Calculated properties

Calculations on Ta4NiPt in I422, tetragonal with EAM (force field) yield a θD from the mean sound velocity of 234.9 K.
Calculations on Fe3Ni5 in Cmmm, orthorhombic with PET-OMat-S (machine-learned potential) yield a θD from the mean sound velocity of 472.9 K.
With PBEsol, we obtain for VHf3NbC5 in Imm2, orthorhombic a θD from the mean sound velocity of 625.7 K.
With r²SCAN, we obtain for MgAgO2 in Cmmm, orthorhombic a θD from the mean sound velocity of 440.0 K.
Calculations on Sc3HfO in Cm, monoclinic with MACE-MPA-0 (machine-learned potential) yield a θD from the mean sound velocity of 366.8 K.
Calculations on Sr2Ni4SiGe in P21/m, monoclinic with PET-OMat-S (machine-learned potential) yield a θD from the mean sound velocity of 271.1 K.
With PBEsol, we obtain for MgCu2SiSTe3 in Cm, monoclinic a θD from the mean sound velocity of 241.8 K.
With PBEsol, we obtain for TaAu2Cu in P4mm, tetragonal a θD from the mean sound velocity of 225.5 K.
Calculations on Rh2In5 in C2/m, monoclinic with PBEsol yield a θD from the mean sound velocity of 241.1 K.
Calculations on ZrTiN in C2/m, monoclinic with PBEsol yield a θD from the mean sound velocity of 473.5 K.
Calculations on Au2CuSn4 in C2/m, monoclinic with PBEsol yield a θD from the mean sound velocity of 194.6 K.
Calculations on Pd4NiPt4 in I4/mmm, tetragonal with EAM (force field) yield a θD from the mean sound velocity of 282.7 K.
With PBEsol, we obtain for Au3Zn in P-6m2, hexagonal a θD from the mean sound velocity of 171.4 K.
Calculations on TiVN in P3m1 with PBEsol yield a θD from the mean sound velocity of 700.8 K.
With PET-MAD-S 1.6+D3(BJ) (machine-learned potential), we obtain for Fr3KCl4 in Cmmm, orthorhombic a θD from the mean sound velocity of 94.29 K.
With SevenNet-l3i5+D3(BJ) (machine-learned potential), we obtain for Cd4OSe3 in Pmn21, orthorhombic a θD from the mean sound velocity of 161.4 K.